Computed values

K3TaSe6 (potassium tantalum selenide) (P-42m); DFT (r2SCAN); ρ_calc: 3.93 g/cm^3; energy above the convex hull of competing phases: 42 meV per atom; crystal binding energy relative to isolated atoms: 3.58 eV/atom
PtSi2As2 (P2_1); DD-RSH-CAM with spin-orbit coupling; computed band gap Eg: 0.8 eV
CoFeVO5 (C2/m); r2SCAN+U; largest local moment: 3.80 μB; saturation magnetization: 0.00 T; energy of the lowest non-ferromagnetic order relative to the ferromagnetic state: -56 meV per magnetic atom
Zr5GeSb3 (Cmcm); DFT (r2SCAN); ΔEf: -0.8 eV/atom
In2SiS4 (I-4); hybrid DFT (HSE06); computed minimum direct energy gap: 2.55 eV
Sn2TlFrPo6 (P1); DFT (r2SCAN); net magnetization: 0.0 μ_B/atom
1144-type Fe4CaKAs4; DFT (PBE); net magnetization: 0.0 μ_B/atom
CrRuF6 (chromium ruthenium fluoride) (R-3); r2SCAN+U; V/N: 12 A^3/atom
MgMn2 (P63/mmc); DFT (r2SCAN); ρ_calc: 4.40 g/cm^3; crystal binding energy relative to isolated atoms: 2.69 eV/atom; density of states at the Fermi energy: 0.553 per eV per atom
intermetallic Sc3Pt3Al2 (P6_3/mcm); a learned potential, which relaxed it where DFT didn't; volume from machine-learning force field relaxation without DFT refinement: 17.34 A^3/atom; formation energy E_f from a purely MLIP-based relaxation: -1.100 eV/atom; ΔE_hull from MLFF-only structural relaxation: 87 meV per atom
Fe3OHCl5 (P31m); r2SCAN+rVV10; computed band gap Eg: 0.9 eV
CsNdZnTe3 (cesium neodymium zinc telluride) (Cmcm); hybrid DFT (HSE06) (remark: 4f levels left out); computed band gap Eg: 2.0 eV
intermetallic RbLiSn2 (Fd-3m); DFT (PBE); ΔEf: -0.3 eV/atom
Mo3N4S7Cl4 (P1); r2SCAN+rVV10; ρ_calc: 2.83 g/cm^3; energy above the convex hull of competing phases: 60 meV per atom; crystal binding energy relative to isolated atoms: 4.18 eV/atom
K2Sr2CuO8C2 (Cmce); r2SCAN linear response, mean field; mean-field Néel temperature T_N from linear-response theory: 366 K
LiSrAuGe (P3m1); DFT (PBE); net magnetization: 0.0 μ_B/atom
BiSbTeS2 (P21/c); r2SCAN+D4; net magnetization: 0.0 μ_B/atom
intermetallic WRh4Ir (R-3); the learned potential PET-MAD, at its own relaxed structure and not DFT's; volume after relaxation with a machine learning potential: 14.12 A^3/atom; ML-potential energy of formation for structures optimised with the same potential: -0.127 eV/atom; MLIP energy above competing phases (MLIP-relaxed structures): 79 meV per atom
RbRhIrF6 (rubidium rhodium iridium fluoride) (Pmmm); DFT (r2SCAN); V/N: 17 A^3/atom
CoSCl (R3m); r2SCAN+rVV10; ΔEf: -0.7 eV/atom
ZnSiF6 (R-3); DFT (r2SCAN); ρ_calc: 3.90 g/cm^3; energy above the convex hull of competing phases: -31 meV per atom; crystal binding energy relative to isolated atoms: 4.54 eV/atom
Sr12Ni2Sn5 (P-6); DFT (r2SCAN); ΔEf: -0.5 eV/atom
SrCsBr2Cl (Cmcm); r2SCAN with spin-orbit coupling; Eg (r2SCAN+SOC): 5.22 eV
Fe3O2F5 (C222_1); r2SCAN+U; ρ_calc: 4.36 g/cm^3